{"compound": "Ba4Ge2Se4TeS3", "space_group": "Pm, No. 6", "method": "MACE-MPA-0 (machine-learned potential)", "remark": "doubtful: the cell and its end members may not have kept one structure", "E_mix (ref. Ba2GeSe2Te2 and Ba2GeSe2S2, both P21/m) [meV atom⁻¹]": 5.516}
{"compound": "Ba4Ge2Se4Te3S", "space_group": "Pm", "method": "RPBE", "remark": "doubtful: it includes the strain energy of another functional's geometry", "E_mix (ref. Ba2GeSe2Te2 and Ba2GeSe2S2, both P21/m) [meV atom⁻¹]": 4.620}